Q: What does DFT-r2SCAN give for neutral Mo on the Ti site (MoTi) in monoclinic Ti2Mo6CN3 (C2) (36-site supercell)?
A: The mean outward shift of the defect site's first shell of neighbours is 0.008 Å and the largest shift of a host atom is 0.025 Å.

Q: What does DFT-r2SCAN give for a neutral vacancy on the Se sublattice (VSe) (site 3 of 6) in triclinic Cd5Hg3Se6Te2 (P1) (32-site supercell)?
A: The mean outward shift of the defect site's first shell of neighbours is -0.315 Å and the largest shift of a host atom is 0.701 Å.

Q: What does DFT-r2SCAN give for a neutral Mg-on-Cu antisite (site 1 of 4) in Mg3YCu8 (P1) (36-atom cell)?
A: The mean outward shift of the defect site's first shell of neighbours is 0.049 Å and the largest shift of a host atom is 0.105 Å.

Q: What does DFT-r2SCAN give for a neutral Rh vacancy in TaNbMoRh (F-43m) (32-atom cell)?
A: The mean outward shift of the defect site's first shell of neighbours is -0.082 Å and the largest shift of a host atom is 0.119 Å.

Task: estimate the DFT-r2SCAN result for a neutral vacancy on the Pb sublattice (VPb) (site 1 of 2) in rhombohedral Pb2CdSnTe4 (R3m) (32-site supercell).
Answer: mean outward shift of the defect site's first shell of neighbours -0.012 Å and largest shift of a host atom 0.379 Å

Task: estimate the DFT-r2SCAN result for a neutral vacancy on the Te sublattice (VTe) (4-fold site) in monoclinic Pd3Te4 (C2/m) (28-site supercell).
Answer: mean outward shift of the defect site's first shell of neighbours 0.114 Å and largest shift of a host atom 0.230 Å

Q: What does DFT-r2SCAN give for a neutral vacancy on the Al sublattice (VAl) (12-fold site) in trigonal CoAl6Si2 (P31m) (27-site supercell)?
A: The mean outward shift of the defect site's first shell of neighbours is -0.077 Å and the largest shift of a host atom is 0.192 Å.

Task: estimate the DFT-r2SCAN result for a neutral In-on-Ir antisite in IrCuIn4 (Fmmm) (24-atom cell).
Answer: mean outward shift of the defect site's first shell of neighbours 0.137 Å and largest shift of a host atom 0.203 Å

Q: What does DFT-r2SCAN give for neutral Nb on the Hf site (NbHf) (site 1 of 2) in hexagonal HfNbN2 (P-6m2) (48-site supercell)?
A: The mean outward shift of the defect site's first shell of neighbours is -0.003 Å and the largest shift of a host atom is 0.015 Å.

Task: estimate the DFT-r2SCAN result for a neutral Sr vacancy in SrZnOTe (P63mc) (32-atom cell).
Answer: mean outward shift of the defect site's first shell of neighbours 0.349 Å and largest shift of a host atom 0.349 Å

Task: estimate the DFT-r2SCAN result for neutral Sc on the In site (ScIn) in rhombohedral Sc3Pt4In (R-3m) (32-site supercell).
Answer: mean outward shift of the defect site's first shell of neighbours -0.034 Å and largest shift of a host atom 0.098 Å

Q: What does DFT-r2SCAN give for a neutral vacancy on the N sublattice (VN) (site 2 of 4) in rhombohedral Hf3Zr2CN4 (R3m) (30-site supercell)?
A: The mean outward shift of the defect site's first shell of neighbours is 0.061 Å and the largest shift of a host atom is 0.082 Å.